An O atom (bonded to 1 In and 2 Ga; 3.49 Å from the defect) at interstitial H (charge +1; as a hydroxyl; nearest metals Zn at 2.4 Å, Zn at 2.5 Å, Zn at 2.7 Å, Ga at 3.1 Å and Ga at 3.1 Å) in amorphous In-Ga-Zn oxide (In:Ga:Zn = 1:2:1) was studied in LAK on r²SCAN geometries (remark: such values missed their lab check; a learned potential made the glass; the sign means little, as η is near 1), where its quadrupole coupling C_Q of ¹⁷O equals -2.95 MHz.

An O atom (of a hydroxyl; neighbours Zn at 2.13 Å (which has 4 O), In at 2.17 Å (5 O), In at 2.39 Å (5 O); H at 1.018 Å; 1.02 Å from the defect) at interstitial H (charge +1; as a hydroxyl; nearest metals In at 2.5 Å, Zn at 2.5 Å, In at 2.7 Å, In at 2.7 Å and Zn at 2.7 Å) in non-crystalline In–Ga–Zn oxide with [In]:[Ga]:[Zn] = 1:1:2 was studied in r²SCAN (remark: such values missed their lab check; a learned potential made the glass), where its quadrupole coupling C_Q of ¹⁷O equals -2.66 MHz and its field-gradient asymmetry η equals 0.26.

Within HSE06 on r²SCAN geometries, an O atom (bonded to 2 In and 1 Zn at 1.89 to 2.18 Å) in amorphous In-Ga-Zn oxide (In:Ga:Zn = 1:3:2) (defect-free, quenched sample 1) (remark: such values missed their lab check; a learned potential made the glass) is found to have a quadrupole coupling C_Q of ¹⁷O of -2.24 MHz.

An O atom (bonded to 1 In, 1 Ga and 2 Zn; to 1 Ga and 2 Zn without the defect; 2.83 Å from the defect) at interstitial H (charge -1; as H on metal; nearest metals In at 1.8 Å, Zn at 2.0 Å, In at 2.2 Å, In at 2.7 Å and Zn at 2.8 Å) in InGaZnO₄ with an amorphous structure was studied in HSE06 on r²SCAN geometries (remark: such values missed their lab check; a learned potential made the glass; usually not the lowest form at this charge), where its quadrupole coupling C_Q of ¹⁷O equals 3.50 MHz.

An O atom (bonded to 1 In and 2 Ga at 1.84 to 2.07 Å) in non-crystalline In–Ga–Zn oxide with [In]:[Ga]:[Zn] = 2:3:1 (undefected host, quenched structure no. 2) was studied in HSE06 on r²SCAN geometries (remark: such values missed their lab check; a learned potential made the glass), where its quadrupole coupling C_Q of ¹⁷O equals 5.83 MHz.

Within HSE06 on r²SCAN geometries, an O atom (bonded to 3 Ga; 3.70 Å from the defect) at an O vacancy holding two H (charge +2; as one H on metal and a hydroxyl; the missing O was bonded to 3 Ga; nearest metals Ga at 1.8 Å, Ga at 1.9 Å, Ga at 2.4 Å, Ga at 3.1 Å and Ga at 3.5 Å) in Ga₂O₃ with an amorphous structure (remark: such values missed their lab check; a learned potential made the glass) is found to have a quadrupole coupling C_Q of ¹⁷O of 5.12 MHz.

Within r²SCAN, an O atom (bonded to 2 Ga and 1 Zn; 3.32 Å from the defect) at an O vacancy holding two H (charge +2; as one H on metal and a hydroxyl; the missing O was bonded to 1 Ga and 3 Zn; nearest metals Ga at 1.7 Å, Zn at 2.0 Å, Zn at 2.1 Å, Zn at 2.4 Å and Ga at 3.3 Å) in non-crystalline In–Ga–Zn oxide with [In]:[Ga]:[Zn] = 1:3:6 (remark: such values missed their lab check; a learned potential made the glass; includes a lasting rearrangement of the glass) is found to have a quadrupole coupling C_Q of ¹⁷O of 5.53 MHz and a field-gradient asymmetry η of 0.44.

An O atom (bonded to 3 Ga at 1.84 to 1.87 Å) in a-Ga-Zn-O (cation ratio Ga:Zn = 2:1) (undefected host, quenched structure no. 1) was studied in HSE06 on r²SCAN geometries (remark: such values missed their lab check; a learned potential made the glass), where its quadrupole coupling C_Q of ¹⁷O equals 6.07 MHz.

An O atom (bonded to 2 In and 2 Ga; to 2 In, 2 Ga and 1 Zn without the defect; 3.65 Å from the defect) at interstitial H (charge +1; as a hydroxyl; nearest metals Zn at 2.4 Å, Zn at 2.5 Å, Ga at 2.6 Å, In at 2.7 Å and In at 2.8 Å) in non-crystalline In–Ga–Zn oxide with [In]:[Ga]:[Zn] = 4:2:3 was studied in HSE06 on r²SCAN geometries (remark: such values missed their lab check; a learned potential made the glass), where its quadrupole coupling C_Q of ¹⁷O equals -2.51 MHz.

Within HSE06 on r²SCAN geometries, an O atom (bonded to 3 In and 1 Zn; 3.68 Å from the defect) (the higher in coupling of 2 such) at interstitial H (charge -1; as a hydroxyl; nearest metals Zn at 2.3 Å, In at 2.4 Å, In at 2.7 Å, In at 2.8 Å and In at 3.0 Å) in non-crystalline In–Ga–Zn oxide with [In]:[Ga]:[Zn] = 3:1:2 (remark: such values missed their lab check; a learned potential made the glass; metals trap two of the electrons, and in HSE06 such forms are almost never as stable as charge +1; includes a lasting rearrangement of the glass) is found to have a quadrupole coupling C_Q of ¹⁷O of 4.19 MHz.

An O atom (bonded to 4 In; 3.05 Å from the defect) at an O vacancy holding two H (charge +2; as one H on metal and a hydroxyl; the missing O was bonded to 4 In; nearest metals In at 2.1 Å, In at 2.5 Å, In at 2.8 Å, In at 2.9 Å and In at 3.5 Å) in amorphous In2O3 was studied in LAK on r²SCAN geometries (remark: such values missed their lab check; a learned potential made the glass), where its quadrupole coupling C_Q of ¹⁷O equals 1.57 MHz.

An O atom (bonded to 2 In and 2 Zn; 3.25 Å from the defect) at an O vacancy (charge 0; the missing O was bonded to 2 In and 2 Zn; nearest metals Zn at 1.6 Å, In at 2.0 Å, Zn at 2.2 Å, In at 2.6 Å and Zn at 2.7 Å) in a-In-Zn-O (cation ratio In:Zn = 1:3) was studied in r²SCAN (remark: such values missed their lab check; a learned potential made the glass; it may ionize in a larger cell), where its quadrupole coupling C_Q of ¹⁷O equals 3.16 MHz and its field-gradient asymmetry η equals 0.66.

An O atom (bonded to 3 In; 3.16 Å from the defect) at an O vacancy (charge +2; the missing O was bonded to 4 In; nearest metals In at 2.3 Å, In at 2.3 Å, In at 2.5 Å, In at 3.0 Å and In at 3.2 Å) in amorphous In-Ga oxide (In:Ga = 3:1) was studied in LAK on r²SCAN geometries (remark: such values missed their lab check; a learned potential made the glass; includes a lasting rearrangement of the glass), where its quadrupole coupling C_Q of ¹⁷O equals 5.26 MHz.

Within LAK on r²SCAN geometries, an O atom (bonded to 3 In and 1 Ga; 2.69 Å from the defect) at an O vacancy (charge 0; the missing O was bonded to 4 In; nearest metals In at 1.9 Å, In at 2.1 Å, In at 2.2 Å, In at 2.6 Å and In at 3.6 Å) in a-In-Ga-O (cation ratio In:Ga = 2:1) (remark: such values missed their lab check; a learned potential made the glass; it may ionize in a larger cell) is found to have a quadrupole coupling C_Q of ¹⁷O of 2.68 MHz.

Within LAK on r²SCAN geometries, an O atom (neighbours Ga at 1.82 Å (which has 4 O), In at 2.04 Å (4 O), In at 2.18 Å (5 O); 2.54 Å from the defect) at an O vacancy holding one H (charge +1; as H on metal; the missing O was bonded to 3 In and 1 Ga; nearest metals In at 1.9 Å, In at 2.2 Å, In at 2.6 Å, Ga at 2.7 Å and In at 3.8 Å) in non-crystalline In–Ga–Zn oxide with [In]:[Ga]:[Zn] = 3:2:1 (remark: such values missed their lab check; a learned potential made the glass) is found to have a quadrupole coupling C_Q of ¹⁷O of 5.41 MHz and a field-gradient asymmetry η of 0.43.

Within LAK on r²SCAN geometries, an O atom (bonded to 4 Zn at 1.87 to 2.15 Å) in non-crystalline In–Ga–Zn oxide with [In]:[Ga]:[Zn] = 2:1:2 (undefected host, quenched structure no. 2) (remark: such values missed their lab check; a learned potential made the glass) is found to have a quadrupole coupling C_Q of ¹⁷O of -1.98 MHz.